Calculated properties

monoclinic InAl7N8 (Cm, No. 8), Li substituting for Al, chemically ordered alloy, 2a site, 4 N neighbors, mean bond length 1.91 Å by r²SCAN (remark: this charge state isn't settled) → closest lithium–nitrogen distance, charge state -1 2.00 angstrom, Δr(Li) from the lattice site, q = -1 0.20 angstrom
monoclinic GaAl7N8 (Cm, No. 8), Li substituting for Al, chemically ordered alloy, 2a site, 4 N neighbors, mean bond length 1.90 Å by r²SCAN (remark: this charge state isn't settled) → closest lithium–nitrogen distance, charge state +4 1.89 angstrom, Δr(Li) from the lattice site, q = +4 1.73 angstrom